Simulation summary

When Ti2Mo2C3Si [P63/mmc] (-2.4% biaxial strain in the (0001) plane) is calculated with GGA-PBE, the lattice constant a is 3.001 Å, the unit-cell parameter c is 23.25 Å, the calculated density is 6.442 g/cm³, the ⟨d_NN⟩ is 2.181 Å, the smallest first-neighbour distance of titanium is 2.064 Å and the longest Ti bond length in the first coordination shell is 2.064 Å.
When ordered In0.75Ga0.25Se0.5S0.5 [#156] is calculated with PBE+D3(BJ), the lattice constant a is 3.888 Å, the unit-cell parameter c is 16.21 Å, the calculated density is 4.979 g/cm³, the ⟨d_NN⟩ is 2.553 Å, the smallest first-neighbour distance of gallium is 2.511 Å and the longest Ga bond length in the first coordination shell is 2.628 Å.